Computed values

Compound & Space group & Method & m$_{e}$* [mₑ] \\
\hline
AlGaSc$_{2}$N$_{4}$ & P3m1 & LDA+SOC & 0.31 \\